{"compound": "Mo at the Σ9 (221)[1-10] symmetric tilt boundary in face-centred cubic Cu", "system": "replacing Cu, 1.3 solute atoms per nm²", "method": "r2SCAN", "remark": "the functionals differ on the solute's moment", "magnetic moment of the Mo solute [Bohr magnetons]": 0.85}